DFT results

| Crystal | System | Functional | Remark | Result |
|---|---|---|---|---|
| aqueous H2O2 oxidation, with HF participating, of the Ge–Si bond in a cluster mimicking SiGe (Ge(SiH3)2(OH)-SiH3) | multi-step oxidation pathway, 3 extra explicit waters, 1 mol L⁻¹ pre-associated etchant | ωB97M-V/SMD//B3LYP-D4 | this method missed its lab check; ωB97M-V's barriers for Ge and SiGe are far above those from measured etch rates | ΔG‡ at 25 °C (maximum rise in G from the reactants or any prior minimum) 71.4 kJ mol⁻¹; log10 of the Eyring rate constant per bond (s⁻¹) at 25 °C and 1 M preassociated etchant 0.3 |
| gallium phosphide | Pt at the Ga position (PtGa), total magnetic moment 1 μB for q = -2 and 0 μB for q = -3 | DFT (r2SCAN) | such values missed their lab check | Franck–Condon relaxation energy in charge state -2 after a vertical transition from charge state -3 0.17 eV; HR factor, q = -2, starting at the q = -3 geometry 9.9; ħω_eff, charge state q = -2, along the -2/-3 configuration coordinate 15 meV; Franck–Condon relaxation energy in charge state -3 after a vertical transition from charge state -2 0.15 eV; HR factor, q = -3, starting at the q = -2 geometry 9.4; ħω_eff, charge state q = -3, along the -2/-3 configuration coordinate 14 meV |
| aqueous cleavage of the Si-Si bond of Si(OH)-Si across the dimer of a nine-atom cage cut from Si(100) and capped with H (a cluster model of silicon) by F⁻ | with 3 extra explicit water molecules and 1 M etchant, via an associative route | LC-ωPBE-D3(BJ)/SMD//B3LYP-D4 | this method missed its lab check; the change with temperature is unreliable | log10 of the per-bond transition state theory rate in s⁻¹ at 80 °C in 1 M etchant 2.6 |
| P-doped amorphous SiO2 (PSG) with eight Si atoms for every P atom (simulation cell Si32P4O74) | reaction P=O + H2 → P(H)-OH of one molecule with one P=O bond, at one 1.45 Å bond picked for a low product, with the attacked P bonded to 4 O, and the double bond's O to 1 P, with the molecule beside it, before it reacts | r²SCAN+rVV10 | the glass is a bond-switching model | Bader charge on P at the site of attack 3.77 e; Bader charge on the O atom of the double bond -1.46 e; net atomic charge of the molecule's attacking H from Bader analysis -0.03 e; net Bader charge on the transferring H 0.03 e |
| Mg at the Σ13 (510)[001] symmetric tilt grain boundary in fcc Al | one solute atom per 1.22 nm² | DFT (r2SCAN) | only its sign was checked against measurements | free-surface minus interface segregation energy per solute atom (Rice-Wang, negative = embrittling), with the most stable site on either fracture surface 0.23 eV; change in work of separation per area, solute in the most favourable surface site on either side of the fracture 0.03 J m⁻² |
| 4H-silicon carbide | vanadium at the Si position complexed with a C vacancy, 4H polytype, charge +2, spin 1/2, on the hexagonal site of C and the quasi-cubic site of Si, about Cs symmetry, nucleus: V with 3 C at 1.93 to 2.06 Å, part of the defect and with the most spin | r²SCAN on HSE06 geometries | not checked against measurements | eQV_zz/h (⁵¹V) 3.95 MHz |
| bare monoclinic HfO2(-111) | band of the symmetric Hf-F stretch of F bonded to two Hf (mixed with the Hf-F stretch of F bonded to Hf and Mo; one mode per cell) at the reacting site after the step MoF6 → MoF5* + F*, 1.3 nm² cell | rev-vdW-DF2 | such values missed their lab check in r2SCAN+rVV10; other bonds also changed, which the equation doesn't show; the product may have lower forms; less sure, as it couples to atoms that were held | wave number (harmonic) 422 cm-1 |
| bare GaAs(110) | C atom (bonded to 3 H and N; one of 8 alike) of intact adsorbed Zr(NMe2)4, coverage 0.74 per nm² | PBEsol ΔSCF on r²SCAN+rVV10 geometries | not checked against measurements | ΔE_B C 1s relative to Zr(NMe2)4 in the gas phase, C with 3 H and N neighbours, averaged over 8 atoms 0.15 eV |
| the gas-phase oxidative addition Ir(hfac)(CO)2 + NH3 → IrH(hfac)(NH2)(CO)2 | hfac: hexafluoroacetylacetonate | r²SCAN-D4//ωB97X-D3(BJ) | the same calculation in ωB97M-V missed its lab check on transition metals' reaction enthalpies | ΔH of reaction at 298 K 34.0 kJ mol⁻¹ |
| Zr–O bond cleavage by F⁻ in the zirconium silicate cluster model ZrF3-OSi(OH)3 in aqueous solution | plus 3 explicit H2O, etchant conc. 1 M, route beginning with attachment of the incoming group to the metal | ωB97M-V/C-PCM//B3LYP-D4 | this method missed its lab check; rough, as its top isn't a saddle; the metal has fewer neighbors than in many solids, so may react far more easily than its film; the metal may hold too few waters; ωB97M-V's barriers on metals are below measured ones; forms with a further bridge, which can be much lower, were left out | ΔG‡ at 25 °C (maximum rise in G from the reactants or any prior minimum) 72.6 kJ mol⁻¹; log10 of the per-bond transition state theory rate in s⁻¹ at 25 °C in 1 M etchant 0.1 |
| a single Bi adatom at an A step (with a square microfacet) of Os(0001) | - | RPBE | the same calculation in r2SCAN+rVV10 missed its lab check on barriers | terrace migration energy for hopping, upper terrace 0.149 eV; E_d for hopping along the lower side of the step edge 0.529 eV; descent saddle-point energy for the hop mechanism, relative to the upper-edge adsorption site 0.102 eV; E_ES (hopping), descent saddle relative to terrace saddle -0.115 eV |
| amorphous phase of In-Ga-Zn-O with 1:3:6 cation stoichiometry | Zn atom (bonded to 4 O; 3.73 Å from the defect) at an O vacancy holding one H (charge -1; as H on metal; the missing O was bonded to 1 Ga and 3 Zn; nearest metals Zn at 1.5 Å, Ga at 1.7 Å, Zn at 2.0 Å, Zn at 2.3 Å and Ga at 3.4 Å) | HSE06 on r²SCAN geometries | such values missed their lab check; a learned potential made the glass; metals trap two of the electrons, and in HSE06 such forms are almost never as stable as charge +1 | zinc-67 quadrupolar coupling C_Q 26.3 MHz |
| S vacancy near the interface of amorphous HfO2 on monolayer WS2 | 1.5 Å into the monolayer WS2 from interface 2, total charge +1, reaction: H in the S vacancy → the vacancy + H on a nearby anion | r²SCAN+rVV10 + harmonic transition-state theory | one path at one site in one model; only H's modes are counted; no tunnelling; not checked against measurements | forward H/D kinetic isotope effect at 125 °C 1.0; forward H/D kinetic isotope effect at 400 °C 1.2 |
| a-InGaZnO4 model prepared by cooling at 3 K/ps | In atom (bonded to 5 O; to 4 O without the defect; 3.42 Å from the defect) at an O vacancy (charge +2; the missing O was bonded to 2 Ga and 2 Zn; nearest metals Ga at 2.1 Å, Zn at 2.2 Å, Zn at 2.3 Å, Ga at 2.4 Å and In at 3.4 Å) | DFT (r2SCAN) | not checked against measurements; a learned potential made the glass; without the cell's charged background, about 0.2 eV higher per unit of positive charge; with the core hole its sign may differ | In 1s binding energy shift in the initial-state approximation, relative to the In mean in the pristine film 0.06 eV; In 1s BE shift (initial state only, same atom, defective minus pristine) -0.11 eV |
| Pt solute at the Σ5(210)[001] STGB in fcc Rh | solute concentration at the boundary of 1 atom/0.81 nm² | DFT (r2SCAN) | only its sign was checked against measurements; the host has moments that may be an artifact | free-surface minus interface segregation energy per solute atom (Rice-Wang, negative = embrittling), with the most stable site on either fracture surface -0.10 eV; change in work of separation per area, solute in the most favourable surface site on either side of the fracture -0.02 J m⁻² |
| amorphous SiO2 surface bearing 4.1 OH per square nanometer | etch step (*O)SiF3 + HF(g) + MeOH(g) → *OH + CH3OH(g) + SiF4(g) (HF breaking the last Si-O back bond, with MeOH as the proton's relay; once the site has reacted with 2 HF), scission of the 1.60 Å bond at the Si with starting bonds Si-F 1.56, 1.57, 1.57 Å and Si-O 1.60 Å, in-plane cell area 1.45 nm² | rev-vdW-DF2//r²SCAN+rVV10 | r2SCAN+rVV10 missed its lab check on barriers; a higher saddle may lie on the way; a lower path may exist; one patch of a glass that a learned potential made; one site of one small amorphous model; the saddle covers only a later part of the step; the surface is metastable, as it has a lower form | activation energy relative to the start of the reaction path 0.80 eV; transition-state energy minus the sum of the isolated reactant energies -0.53 eV |